boron nitride in Fmm2, +1.8% shear strain between [001] and [010] by BEEF-vdW (remark: doubtful: it relaxed to a cell whose proportions differ from the given one's by over 8%) → minimum optical phonon frequency ω_min at the Γ point (imaginary modes negative) 764.8 cm-1
Cs2TlIrCl6 in Fm-3m by PBEsol (remark: without LO-TO splitting) → highest optical phonon frequency at Γ 334 cm-1
LaRh2Pd4 in I4/mmm by MACE-MPA-0 (machine-learned potential) → elastic stiffness c44 38.86 GPa, Poisson's ratio (Voigt–Reuss–Hill average) 0.351, longitudinal wave velocity of the polycrystalline aggregate 4.076 km/s, shear sound speed (polycrystalline) 1.954 km/s, ΘD (elastic) 251.6 K
Mg3ZnSi4O12 in C2 by SevenNet-0 (machine-learned potential) → bulk modulus B 101 GPa